Simulation summary

ZnPb3O4 (Amm2) by DFT-LDA → hole mass (harmonic mean over directions) 1.774 m_e
Rb2HCl (P4/mmm) by DFT-LDA → hole mass (harmonic mean over directions) 1.336 m_e, shear modulus (Hill average) 8.88 GPa, Young's modulus (Hill average) 22.89 GPa, elastic constant C11 31.45 GPa, elastic constant C12 19.63 GPa
HfTiNi2Si2 (R3m), (0001) biaxial strain, ε = -1% by TM → hole mass (harmonic mean over directions) 0.891 m_e, energy relative to the unstrained cell 3.735 meV/atom, mean in-plane stress, positive in tension -3.525 GPa
ordered Hg0.2Zn0.8Te (R3m) by DFT-LDA → hole mass (harmonic mean over directions) 0.177 m_e